Computed values

Mg2GaSbN4 (space group Pmn21); DFT-r2SCAN (remark: doubtful); directionally averaged hole effective mass (harmonic mean): 0.739 m₀
Au$_2$CdGeS$_4$ (space group Pmn2$_1$, No. 31); DFT-PBEsol (remark: doubtful); directionally averaged hole effective mass (harmonic mean): 0.719 m₀
RbK4CuSb2 (space group R-3m); AK13 (remark: doubtful); directionally averaged hole effective mass (harmonic mean): 2.034 m₀
ZrMo$_2$O$_8$ (space group C2/m, No. 12), -1.6% [001] uniaxial strain; rev-vdW-DF2; directionally averaged hole effective mass (harmonic mean): 2.269 m₀; E(ε) − E(0): 0.454 meV per atom; stress along the uniaxial loading direction (positive for tension): -0.196 GPa
ThRhAs (space group F$\bar{4}$3m, No. 216); DFT-PBEsol (remark: doubtful); directionally averaged hole effective mass (harmonic mean): 0.218 m₀
Ca$_3$PSb (space group Pmmn, No. 59); PBEsol+D3(BJ); directionally averaged hole effective mass (harmonic mean): 0.422 m₀; median photon energy of the optical transitions: 2.960 eV
elpasolite Cs$_2$AgBiCl$_6$, -0.75% biaxial strain parallel to (001); DFT-PBEsol; directionally averaged hole effective mass (harmonic mean): 0.378 m₀; E(ε) − E(0): 0.697 meV per atom; average in-plane stress (σ$_{xx}$ + σ$_{yy}$)/2 (tensile > 0): -0.428 GPa
Li4Sr4As3P (space group Pm), at 1 GPa; DFT-PBEsol; directionally averaged hole effective mass (harmonic mean): 0.304 m₀
Hf$_3$Pt$_2$NiSi$_3$ (space group P3m1, No. 156); WC; directionally averaged hole effective mass (harmonic mean): 1.160 m₀
K5AgO2Se (space group P4/mmm), +2% uniaxial strain along [001], other dimensions held; DFT-r2SCAN (remark: doubtful); directionally averaged hole effective mass (harmonic mean): 2.394 m₀
Ga2Si2O7 (space group C2/m); DFT (LDA); directionally averaged hole effective mass (harmonic mean): 1.549 m₀
C$_3$H$_6$N$_8$O$_6$ (space group P$\bar{1}$, No. 2); HSE06+D3(BJ) (remark: doubtful); directionally averaged hole effective mass (harmonic mean): 5.265 m₀
MgBeSnPbP$_4$ (space group Aem2, No. 39); DFT-PBEsol (remark: doubtful: the gap is so narrow that the bands may be inverted); directionally averaged hole effective mass (harmonic mean): 0.208 m₀
CsRbPdSi$_2$ (space group P3m1, No. 156); LMBJ; directionally averaged hole effective mass (harmonic mean): 0.673 m₀
SiO$_2$ (space group P2$_1$, No. 4); MS-PBEl (remark: doubtful); directionally averaged hole effective mass (harmonic mean): 2.230 m₀
SrZnSi2O6 (space group R-3); r²SCAN+D3(BJ)-ATM; directionally averaged hole effective mass (harmonic mean): 1.967 m₀
K$_2$MgPbI$_6$ (space group Fm$\bar{3}$m, No. 225); MS-B86bl (remark: doubtful); directionally averaged hole effective mass (harmonic mean): 0.977 m₀
CaCdZnSe$_3$ (space group Imm2, No. 44); DFT-PBEsol; directionally averaged hole effective mass (harmonic mean): 0.982 m₀
Nb$_2$Co$_2$GaAs (space group I$\bar{4}$2d, No. 122); DFT-r2SCAN; directionally averaged hole effective mass (harmonic mean): 0.434 m₀
Mg$_6$GeO$_8$ (space group Fm$\bar{3}$m, No. 225), +0.8% biaxial strain parallel to (001); DFT-PBEsol (remark: doubtful); directionally averaged hole effective mass (harmonic mean): 1.129 m₀
Ga$_3$Se$_2$S (space group P3m1, No. 156), +1.5% biaxial strain parallel to (0001); TASK; directionally averaged hole effective mass (harmonic mean): 0.540 m₀
BeZn$_2$Se$_2$Te (space group P3m1, No. 156), +1.5% biaxial strain parallel to (10$\bar{1}$0); TM; directionally averaged hole effective mass (harmonic mean): 0.325 m₀
C$_5$H$_4$O$_3$ (space group P2$_1$/c, No. 14), external pressure of 6 GPa; r²SCAN+D3(BJ); directionally averaged hole effective mass (harmonic mean): 2.996 m₀
Bi$_7$SbSe$_{12}$ (space group Pm, No. 6), in the Bi$_7$SbS$_{12}$ lattice; rev-vdW-DF2 (remark: doubtful); directionally averaged hole effective mass (harmonic mean): 0.364 m₀
Ba$_2$MgBi$_2$ (space group Cmc2$_1$, No. 36); DFT-r2SCAN; directionally averaged hole effective mass (harmonic mean): 0.256 m₀
Pb$_2$MgSTeSe (space group Cm, No. 8); DFT-r2SCAN; directionally averaged hole effective mass (harmonic mean): 0.265 m₀; Hill-averaged shear modulus G$_H$: 21.83 GPa; Young's modulus (Voigt–Reuss–Hill average): 55.09 GPa; Poisson's ratio (Hill): 0.262; longitudinal wave velocity of the polycrystalline aggregate: 3.164 km s⁻¹
Ba$_2$Si$_3$O$_8$ (space group P2$_1$, No. 4), -1.5% biaxial strain parallel to (001); DFT-PBEsol (remark: doubtful: the cell isn't fully relaxed); directionally averaged hole effective mass (harmonic mean): 4.685 m₀; E(ε) − E(0): 2.228 meV per atom; average in-plane stress (σ$_{xx}$ + σ$_{yy}$)/2 (tensile > 0): -1.541 GPa
TiMnO$_4$ (space group P2$_1$/c, No. 14); DFT-PBEsol (remark: doubtful); directionally averaged hole effective mass (harmonic mean): 1.824 m₀
ordered ZnS$_{0.4}$Se$_{0.2}$Te$_{0.4}$ (space group Cm, No. 8); DFT-r2SCAN; directionally averaged hole effective mass (harmonic mean): 0.430 m₀
ZrSn$_5$N$_8$ (space group R$\bar{3}$m, No. 166); AK13 (remark: doubtful); directionally averaged hole effective mass (harmonic mean): 1.497 m₀
Mg2TiO4 (space group Imma), -2.4% biaxial strain in the (010) plane; DFT-PBEsol (remark: doubtful); directionally averaged hole effective mass (harmonic mean): 1.989 m₀
TlGeS$_3$ (space group P$\bar{3}$1m, No. 162); r²SCAN+D3(BJ); directionally averaged hole effective mass (harmonic mean): 1.080 m₀; Hill-averaged shear modulus G$_H$: 15.45 GPa; Young's modulus (Voigt–Reuss–Hill average): 39.94 GPa; c$_{11}$: 95.72 GPa; c$_{12}$: 38.93 GPa